Computed values

Crystal	Space group	System	Functional	Surface energy σ [J m⁻²]
Cu₈Mg₄Ge₄PTe₁₅	Cm, #8	(100) surface plane	r2SCAN	0.42
μ-Nb₇Co₆	-	(101̄1) surface plane	r2SCAN	2.70
Ca₂ZnGe₂O₇	P4̄2₁m, #113	(201) surface plane	r2SCAN	0.90
V₁₂Ga₃Ge	Pmmm, #47	(122) surface plane	r2SCAN	2.18